Calculated properties

ScRhGe in P6̄2m, geometry optimized at the r²SCAN level | r²SCAN + SOC + Boltzmann transport with a constant mean free path (remark: the same calculation in r2SCAN missed its lab check; the mean Hall coefficient's sign depends on the scattering that is assumed; so anisotropic that a polycrystal's value can lie far from the mean) | ordinary Hall coefficient R0 at 295 K in a weak field parallel to a (negative for electron-like carriers): 8.39 ×10⁻¹⁰ m³/C | 295 K low-field ordinary Hall coefficient (B along c, electrons negative, holes positive): -50.1 ×10⁻¹⁰ m³/C | direction-averaged ordinary low-field Hall coefficient RH at 295 K (negative for electrons): -11.1 ×10⁻¹⁰ m³/C
LuCu₂Si₂ in I4/mmm, geometry optimized at the r²SCAN level | HSE06 + Boltzmann transport with a constant relaxation time (remark: the same calculation in r2SCAN missed its lab check on Hall coefficients for a constant mean free path) | ordinary Hall coefficient R0 at 295 K in a weak field parallel to a (negative for electron-like carriers): 1.22 ×10⁻¹⁰ m³/C | 295 K low-field ordinary Hall coefficient (B along c, electrons negative, holes positive): 0.082 ×10⁻¹⁰ m³/C | direction-averaged ordinary low-field Hall coefficient RH at 295 K (negative for electrons): 0.839 ×10⁻¹⁰ m³/C
CsHg in P-1, r2SCAN structure, axes a < b < c | LAK + Boltzmann transport with a constant relaxation time (remark: the same calculation in r2SCAN missed its lab check on Hall coefficients for a constant mean free path; the mean Hall coefficient's sign depends on the scattering that is assumed) | direction-averaged ordinary low-field Hall coefficient RH at 295 K (negative for electrons): -0.934 ×10⁻¹⁰ m³/C
Y₂Pd₂In in P4/mbm, geometry optimized at the r²SCAN level | LAK + Boltzmann transport with a constant relaxation time (remark: the same calculation in r2SCAN missed its lab check on Hall coefficients for a constant mean free path; a component's sign depends on the scattering that is assumed) | ordinary Hall coefficient R0 at 295 K in a weak field parallel to a (negative for electron-like carriers): -0.105 ×10⁻¹⁰ m³/C | 295 K low-field ordinary Hall coefficient (B along c, electrons negative, holes positive): -8.32 ×10⁻¹⁰ m³/C | direction-averaged ordinary low-field Hall coefficient RH at 295 K (negative for electrons): -2.84 ×10⁻¹⁰ m³/C
costibite CoSbS in Pmn21, r2SCAN structure, axes a < b < c | PBEsol + Boltzmann transport with a constant mean free path (remark: the same calculation in r2SCAN missed its lab check; it has a gap, or nearly one, in some functional, so may be no metal; a component's sign depends on the scattering that is assumed) | ordinary Hall coefficient R0 at 295 K in a weak field parallel to a (negative for electron-like carriers): -29.0 ×10⁻¹⁰ m³/C | initial slope dρ_H/dB of the ordinary Hall resistivity for B ∥ b at 295 K (negative if electron-like): 3.88 ×10⁻¹⁰ m³/C | 295 K low-field ordinary Hall coefficient (B along c, electrons negative, holes positive): -16.4 ×10⁻¹⁰ m³/C | direction-averaged ordinary low-field Hall coefficient RH at 295 K (negative for electrons): -13.8 ×10⁻¹⁰ m³/C
LuCu₂ in Imma, r²SCAN geometry, a < b < c setting | PBEsol + Boltzmann transport with a constant relaxation time (remark: the same calculation in r2SCAN missed its lab check on Hall coefficients for a constant mean free path) | ordinary Hall coefficient R0 at 295 K in a weak field parallel to a (negative for electron-like carriers): 0.157 ×10⁻¹⁰ m³/C | initial slope dρ_H/dB of the ordinary Hall resistivity for B ∥ b at 295 K (negative if electron-like): 0.263 ×10⁻¹⁰ m³/C | 295 K low-field ordinary Hall coefficient (B along c, electrons negative, holes positive): 1.90 ×10⁻¹⁰ m³/C | direction-averaged ordinary low-field Hall coefficient RH at 295 K (negative for electrons): 0.774 ×10⁻¹⁰ m³/C
KAg₂ in P6₃/mmc, geometry optimized at the r²SCAN level | PBEsol + Boltzmann transport with a constant mean free path (remark: the same calculation in r2SCAN missed its lab check) | ordinary Hall coefficient R0 at 295 K in a weak field parallel to a (negative for electron-like carriers): -0.955 ×10⁻¹⁰ m³/C | 295 K low-field ordinary Hall coefficient (B along c, electrons negative, holes positive): -4.34 ×10⁻¹⁰ m³/C | direction-averaged ordinary low-field Hall coefficient RH at 295 K (negative for electrons): -2.08 ×10⁻¹⁰ m³/C
ZrIn₂ in I4₁/amd, geometry optimized at the r²SCAN level | r²SCAN + Boltzmann transport with a constant mean free path (remark: this method missed its lab check; a component's sign depends on the scattering that is assumed) | ordinary Hall coefficient R0 at 295 K in a weak field parallel to a (negative for electron-like carriers): 2.56 ×10⁻¹⁰ m³/C | 295 K low-field ordinary Hall coefficient (B along c, electrons negative, holes positive): 2.60 ×10⁻¹⁰ m³/C | direction-averaged ordinary low-field Hall coefficient RH at 295 K (negative for electrons): 2.57 ×10⁻¹⁰ m³/C
CaRh₂P₂ in I4/mmm, geometry optimized at the r²SCAN level | r²SCAN + SOC + Boltzmann transport with a constant relaxation time (remark: the same calculation in r2SCAN missed its lab check on Hall coefficients for a constant mean free path; so anisotropic that a polycrystal's value can lie far from the mean) | ordinary Hall coefficient R0 at 295 K in a weak field parallel to a (negative for electron-like carriers): -1.24 ×10⁻¹⁰ m³/C | 295 K low-field ordinary Hall coefficient (B along c, electrons negative, holes positive): 1.21 ×10⁻¹⁰ m³/C | direction-averaged ordinary low-field Hall coefficient RH at 295 K (negative for electrons): -0.425 ×10⁻¹⁰ m³/C
Lu₆Ni₂Ga in Immm, r²SCAN geometry, a < b < c setting | r²SCAN + SOC + Boltzmann transport with a constant mean free path (remark: the same calculation in r2SCAN missed its lab check; a component's sign depends on the scattering that is assumed) | ordinary Hall coefficient R0 at 295 K in a weak field parallel to a (negative for electron-like carriers): -4.59 ×10⁻¹⁰ m³/C | initial slope dρ_H/dB of the ordinary Hall resistivity for B ∥ b at 295 K (negative if electron-like): 16.9 ×10⁻¹⁰ m³/C | 295 K low-field ordinary Hall coefficient (B along c, electrons negative, holes positive): -1.25 ×10⁻¹⁰ m³/C | direction-averaged ordinary low-field Hall coefficient RH at 295 K (negative for electrons): 3.69 ×10⁻¹⁰ m³/C
KIn₄ in I4/mmm, geometry optimized at the r²SCAN level | HSE06 + Boltzmann transport with a constant mean free path (remark: the same calculation in r2SCAN missed its lab check; the mean Hall coefficient's sign depends on the scattering that is assumed; so anisotropic that a polycrystal's value can lie far from the mean) | ordinary Hall coefficient R0 at 295 K in a weak field parallel to a (negative for electron-like carriers): 0.604 ×10⁻¹⁰ m³/C | 295 K low-field ordinary Hall coefficient (B along c, electrons negative, holes positive): 3.73 ×10⁻¹⁰ m³/C | direction-averaged ordinary low-field Hall coefficient RH at 295 K (negative for electrons): 1.64 ×10⁻¹⁰ m³/C
Pd5AgP in P4/mmm, r2SCAN structure | PBEsol + Boltzmann transport with a constant mean free path (remark: the same calculation in r2SCAN missed its lab check) | ordinary Hall coefficient R0 at 295 K in a weak field parallel to a (negative for electron-like carriers): -2.09 ×10⁻¹⁰ m³/C | 295 K low-field ordinary Hall coefficient (B along c, electrons negative, holes positive): -0.251 ×10⁻¹⁰ m³/C | direction-averaged ordinary low-field Hall coefficient RH at 295 K (negative for electrons): -1.48 ×10⁻¹⁰ m³/C
maslovite (BiPtTe), geometry optimized at the r²SCAN level | HSE06 + Boltzmann transport with a constant relaxation time (remark: the same calculation in r2SCAN missed its lab check on Hall coefficients for a constant mean free path; without dispersion, so weakly bound layers or chains may lie too far apart; the mean Hall coefficient's sign depends on the scattering that is assumed) | ordinary Hall coefficient R0 in the weak-field limit at 295 K (negative for electron-like carriers): -2.26 ×10⁻¹⁰ m³/C
B2 YAu, geometry optimized at the r²SCAN level | r²SCAN + SOC + Boltzmann transport with a constant relaxation time (remark: the same calculation in r2SCAN missed its lab check on Hall coefficients for a constant mean free path) | ordinary Hall coefficient R0 in the weak-field limit at 295 K (negative for electron-like carriers): 0.522 ×10⁻¹⁰ m³/C
LaIr₂Si₂ in P4/nmm, geometry optimized at the r²SCAN level | HSE06 + Boltzmann transport with a constant relaxation time (remark: the same calculation in r2SCAN missed its lab check on Hall coefficients for a constant mean free path; so anisotropic that a polycrystal's value can lie far from the mean) | ordinary Hall coefficient R0 at 295 K in a weak field parallel to a (negative for electron-like carriers): 6.38 ×10⁻¹⁰ m³/C | 295 K low-field ordinary Hall coefficient (B along c, electrons negative, holes positive): -0.093 ×10⁻¹⁰ m³/C | direction-averaged ordinary low-field Hall coefficient RH at 295 K (negative for electrons): 4.22 ×10⁻¹⁰ m³/C
Ba₃Al₅ in P6₃/mmc, geometry optimized at the r²SCAN level | LAK + Boltzmann transport with a constant mean free path (remark: the same calculation in r2SCAN missed its lab check; the mean Hall coefficient's sign depends on the scattering that is assumed) | ordinary Hall coefficient R0 at 295 K in a weak field parallel to a (negative for electron-like carriers): 5.94 ×10⁻¹⁰ m³/C | 295 K low-field ordinary Hall coefficient (B along c, electrons negative, holes positive): 1.32 ×10⁻¹⁰ m³/C | direction-averaged ordinary low-field Hall coefficient RH at 295 K (negative for electrons): 4.40 ×10⁻¹⁰ m³/C
L21 Ni₂TiGa, geometry optimized at the r²SCAN level | r²SCAN + SOC + Boltzmann transport with a constant relaxation time (remark: the same calculation in r2SCAN missed its lab check on Hall coefficients for a constant mean free path; the lattice has imaginary phonons at 295 K in one or more functionals; the mean Hall coefficient's sign depends on the scattering that is assumed) | ordinary Hall coefficient R0 in the weak-field limit at 295 K (negative for electron-like carriers): 0.568 ×10⁻¹⁰ m³/C
SrCd₂ in Imma, r²SCAN geometry, a < b < c setting | r²SCAN + SOC + Boltzmann transport with a constant mean free path (remark: the same calculation in r2SCAN missed its lab check) | ordinary Hall coefficient R0 at 295 K in a weak field parallel to a (negative for electron-like carriers): -2.20 ×10⁻¹⁰ m³/C | initial slope dρ_H/dB of the ordinary Hall resistivity for B ∥ b at 295 K (negative if electron-like): 2.44 ×10⁻¹⁰ m³/C | 295 K low-field ordinary Hall coefficient (B along c, electrons negative, holes positive): 0.809 ×10⁻¹⁰ m³/C | direction-averaged ordinary low-field Hall coefficient RH at 295 K (negative for electrons): 0.352 ×10⁻¹⁰ m³/C
Zr5Pb3Si in P63/mcm, r2SCAN structure | r²SCAN + SOC + Boltzmann transport with a constant relaxation time (remark: the same calculation in r2SCAN missed its lab check on Hall coefficients for a constant mean free path; the mean Hall coefficient's sign depends on the scattering that is assumed) | ordinary Hall coefficient R0 at 295 K in a weak field parallel to a (negative for electron-like carriers): -1.03 ×10⁻¹⁰ m³/C | 295 K low-field ordinary Hall coefficient (B along c, electrons negative, holes positive): 3.52 ×10⁻¹⁰ m³/C | direction-averaged ordinary low-field Hall coefficient RH at 295 K (negative for electrons): 0.488 ×10⁻¹⁰ m³/C
fcc barium metal, geometry optimized at the r²SCAN level | r²SCAN + Boltzmann transport with a constant relaxation time (remark: this method missed its lab check on Hall coefficients for a constant mean free path; the lattice has imaginary phonons at 295 K in one or more functionals) | ordinary Hall coefficient R0 in the weak-field limit at 295 K (negative for electron-like carriers): 45.0 ×10⁻¹⁰ m³/C
tin triphosphide in R3̄m, geometry optimized at the r²SCAN level | r²SCAN + Boltzmann transport with a constant relaxation time (remark: this method missed its lab check on Hall coefficients for a constant mean free path) | ordinary Hall coefficient R0 at 295 K in a weak field parallel to a (negative for electron-like carriers): -8.17 ×10⁻¹⁰ m³/C | 295 K low-field ordinary Hall coefficient (B along c, electrons negative, holes positive): -5.29 ×10⁻¹⁰ m³/C | direction-averaged ordinary low-field Hall coefficient RH at 295 K (negative for electrons): -7.21 ×10⁻¹⁰ m³/C
LaCu₂Sn₂ in P4/nmm, geometry optimized at the r²SCAN level | PBEsol + Boltzmann transport with a constant mean free path (remark: the same calculation in r2SCAN missed its lab check) | ordinary Hall coefficient R0 at 295 K in a weak field parallel to a (negative for electron-like carriers): 2.58 ×10⁻¹⁰ m³/C | 295 K low-field ordinary Hall coefficient (B along c, electrons negative, holes positive): 4.36 ×10⁻¹⁰ m³/C | direction-averaged ordinary low-field Hall coefficient RH at 295 K (negative for electrons): 3.17 ×10⁻¹⁰ m³/C
3R-Ta2CS2 in R-3m, r2SCAN structure | r²SCAN + SOC + Boltzmann transport with a constant relaxation time (remark: the same calculation in r2SCAN missed its lab check on Hall coefficients for a constant mean free path; without dispersion, so weakly bound layers or chains may lie too far apart; so anisotropic that a polycrystal's value can lie far from the mean; numerically unsure, as it hardly conducts in one direction) | ordinary Hall coefficient R0 at 295 K in a weak field parallel to a (negative for electron-like carriers): 4.51 ×10⁻¹⁰ m³/C | 295 K low-field ordinary Hall coefficient (B along c, electrons negative, holes positive): -1.87 ×10⁻¹⁰ m³/C | direction-averaged ordinary low-field Hall coefficient RH at 295 K (negative for electrons): 2.38 ×10⁻¹⁰ m³/C
YPt₂B in P6₂22, geometry optimized at the r²SCAN level | PBEsol + Boltzmann transport with a constant relaxation time (remark: the same calculation in r2SCAN missed its lab check on Hall coefficients for a constant mean free path; the mean Hall coefficient's sign depends on the scattering that is assumed) | ordinary Hall coefficient R0 at 295 K in a weak field parallel to a (negative for electron-like carriers): -29.7 ×10⁻¹⁰ m³/C | 295 K low-field ordinary Hall coefficient (B along c, electrons negative, holes positive): -34.7 ×10⁻¹⁰ m³/C | direction-averaged ordinary low-field Hall coefficient RH at 295 K (negative for electrons): -31.4 ×10⁻¹⁰ m³/C